Simulation summary

| Compound | Space group | Functional | Result | experiment |
|---|---|---|---|---|
| OsRuSi2 | P21, monoclinic | DFT-r2SCAN | shear modulus G 104 GPa; Young's modulus 270 GPa | - |
| BaO | F-43m, cubic | DFT-r2SCAN | compression modulus 53 GPa | BaO (rock salt, Fm-3m): bulk modulus 75.4 GPa (298 K, adiabatic, Hill average of single-crystal constants, ultrasonic pulse) |
| Ga2Fe2S5 | P-3m1, trigonal | r²SCAN+rVV10 | interlayer sliding barrier 1.45 meV/Å²; sliding energy barrier (higher value if there are two interlayer gaps) 1.45 meV/Å² | - |
| Sn4Ga5Ti15 | Ima2, orthorhombic | DFT-r2SCAN | compression modulus 117 GPa | - |